Computed values

formula  space group  case  theory  remark  ballistic conductance relative to the clean film along the same crystal direction
NiSi$_2$  Fm-3m, cubic  freestanding 0.62-nm-thick (111)-oriented thin film, 6 atomic layers, both faces Si-terminated and cut 0.78 Å above the next Ni layer, with 8 O atoms/nm² adsorbed in an ordered layer on the top face, 300 K, current along [10-1]  PBEsol on rescaled r2SCAN geometries  not checked against measurements; for the clean film: a slightly lower magnetic state may exist  0.664
TiSi2  Fddd  free-standing 1.07 nm thick (001) film, with a the shortest axis and c the longest, 5 atomic layers, with 5.1 F atoms/nm² adsorbed in an ordered layer on the top face, 300 K, current along [1-10]  PBEsol on rescaled r2SCAN geometries  not checked against measurements; for the clean film: functionals differ widely on its moments  0.911
MoSi2  I4/mmm  free-standing 0.78 nm thick (001) film, 6 atomic layers, both faces Si-terminated and cut 1.29 Å above the next Mo layer, with 9.7 F atoms/nm² adsorbed in an ordered layer on the top face, 300 K, current along [010]  PBEsol on rescaled r2SCAN geometries  not checked against measurements; for the clean film: very sensitive to the Fermi level  1.43
NbAs  I4$_1$md, tetragonal  freestanding 1.77-nm-thick (001)-oriented thin film, 12 atomic layers, unlike faces with the top one Nb-terminated, with 8.3 O atoms/nm² adsorbed in an ordered layer on the top face, 300 K, current along the more conductive in-plane <100> axis  r2SCAN  not checked against measurements; for the clean film: magnetic here, unlike the bulk, perhaps spuriously  1.02
Ir  Fm-3m, cubic  freestanding 1.09-nm-thick (110)-oriented thin film, 8 atomic layers, with 9.5 F atoms/nm² adsorbed in an ordered layer on the top face, 300 K, current along [1-10]  r2SCAN  not checked against measurements; magnetic here, unlike the bulk, perhaps spuriously; functionals differ widely on its moments; for the clean film: a lower magnetic state may have been missed  0.826
Rh  Fm-3m, cubic  freestanding 1.76-nm-thick (111)-oriented thin film, 8 atomic layers, with 8 F atoms/nm² adsorbed in an ordered layer on the top face, 300 K, current along [10-1]  RPBE on rescaled r2SCAN geometries  not checked against measurements; for the clean film: the relaxation wasn't fully converged; for the clean film: functionals differ widely on its moments  0.891
NiSi  Pnma, orthorhombic  freestanding 0.84-nm-thick (001)-oriented thin film, 12 atomic layers, both faces Si-terminated and cut 0.59 Å above the next Ni layer, with 5.9 H atoms/nm² adsorbed in an ordered layer on the top face, 300 K, current along [100]  PBEsol on rescaled r2SCAN geometries  not checked against measurements; for the clean film: a slightly lower magnetic state may exist  0.715
MoP  P-6m2  free-standing 0.8 nm thick (0001) film, 5 atomic layers, both faces Mo-terminated, with 5.5 O atoms/nm² adsorbed in an ordered layer on the top face, 300 K, current along [11-20]  PBEsol on rescaled r2SCAN geometries  not checked against measurements; for the clean film: functionals differ widely on its moments  0.590
TaN  P-6m2  free-standing 0.72 nm thick (0001) film, 5 atomic layers, both faces Ta-terminated, with 6.7 N atoms/nm² adsorbed in an ordered layer on the top face, 300 K, current along [1-100]  RPBE on rescaled r2SCAN geometries  not checked against measurements; for the clean film: functionals differ widely on its moments  0.795
Mo  Im-3m, cubic  freestanding 1.1-nm-thick (100)-oriented thin film, 7 atomic layers, with 10.1 H atoms/nm² adsorbed in an ordered layer on the top face, 300 K, current along [001]  PBEsol on rescaled r2SCAN geometries  not checked against measurements; for the clean film: functionals differ widely on its moments  0.858